Computed values

We ran optB86b-vdW on MgIn2ZnF6 in No. 225 and found that its computed band gap is 2.8 eV.